Computed values

| Formula | Symmetry | Theory | Result | measured |
|---|---|---|---|---|
| rock-salt NaBr | Fm-3m | DFT-r2SCAN | longitudinal speed of sound 3.51 km/s | longitudinal speed of sound 3.33 km/s (rock salt, 300 K, Hill average of single-crystal elastic constants, ultrasonic pulse) |
| Al3Ni2Ce | P6/mmm, #191 | AM05 | longitudinal speed of sound 6.17 km/s; transverse speed of sound 3.64 km/s; Debye temperature 477 K | - |